First-principles data

r²SCAN run on VNi15Al4 (R-3m), elements: metals finished: minimum anti-site pair energy = -0.23 eV
r²SCAN run on Tl4V2O7 (thallium pyrovanadate) (P-3m1) finished: ε_∞ (r2SCAN) = 5.19
r²SCAN run on Y15MoO18(O2)7 (Cm) finished: V/N = 12.8 Å³ per atom
r²SCAN run on Ti5Mo (P-1) finished: V/N = 16.8 Å³ per atom
r²SCAN run on Zn2InGaO5 (R3m) finished: K_0 = 172 GPa
r²SCAN run on double perovskite Ba2MgMoO6 finished: volumetric mass density = 6.14 g/cm3, decomposition energy ΔE_d (compound minus competing phases) = -38 meV/atom, cohesive energy of the solid = 5.74 eV per atom
r²SCAN run on Ra5Nb5O17 (Immm) finished: magnetic moment = 0.00 μB/atom
HSE06 run on Ba2TbSbO6 (Fm-3m) (remark: 4f levels left out) finished: calculated energy band gap = 5.66 eV
r²SCAN run on Ba2Zn(PO4)2 (P21/c) finished: K_0 = 69 GPa
r²SCAN run on LiZr15N16 (Im-3m), spin-restricted finished: volumetric mass density = 6.95 g/cm3, cohesive energy of the solid = 7.00 eV per atom, electronic density of states at the Fermi level N(E_F) = 0.325 per eV per atom
r²SCAN run on MnCo5Ga2(11-20) (R-3m) finished: workfunction = 4.60 eV
r²SCAN run on YCrB4 (Pbam) finished: K_0 = 203 GPa
r²SCAN run on SrCuZn(PO4)2 (P-1) finished: volumetric mass density = 4.45 g/cm3, decomposition energy ΔE_d (compound minus competing phases) = 14 meV/atom, cohesive energy of the solid = 5.15 eV per atom
r²SCAN run on ZnV2O4 (Fd-3m) finished: elongation of the Wulff shape = 1, flatness of the equilibrium crystal shape = 1, weighted surface energy of the Wulff shape = 1.516 J m-2, formation energy of a 5 nm nanoparticle = -2.277 eV per atom, sphericity of the Wulff shape = 0.96
r²SCAN run on Ta2V3Ge(20-23) (P63/mmc) finished: surface energy γ = 2.72 J m-2
r²SCAN run on Sn6SiO8 (F-43m), V_Si^0 center finished: change in total supercell magnetisation on introducing a vacancy = 3.98 μB
r²SCAN+rVV10 run on Cu6TaNbTe8(100) (P-4m2) finished: surface energy γ = 0.71 J m-2
HSE06 run on ZrP2S7 (Fddd) finished: calculated energy band gap = 2.51 eV
r²SCAN run on Ti2NbSn (Cmcm), interstitial He finished: binding energy of a single interstitial He atom = -3.05 eV, partial atomic volume of a single added He atom = 8.0 Å3, ΔM_tot of the cell on adding one He atom = 0.00 μB
r²SCAN run on Mn5Al6 (Immm) finished: elongation of the Wulff shape = 1.02, flatness of the equilibrium crystal shape = 1.01, weighted surface energy of the Wulff shape = 1.655 J m-2, formation energy of a 5 nm nanoparticle = -0.071 eV per atom, sphericity of the Wulff shape = 0.96
r²SCAN run on Gd5Pd2Sb (I4/mcm) finished: magnetic moment = 4.92 μB/atom
r²SCAN run on ordered Hf0.75Zr0.25O2 (P1) finished: volumetric mass density = 9.33 g/cm3, decomposition energy ΔE_d (compound minus competing phases) = 20 meV/atom, cohesive energy of the solid = 7.73 eV per atom
r²SCAN run on Ca2Cu2Si(100) (C2/c) finished: surface energy γ = 0.89 J m-2
r²SCAN+rVV10 run on PbSnS2 (P21/m) finished: magnetic moment = 0.00 μB/atom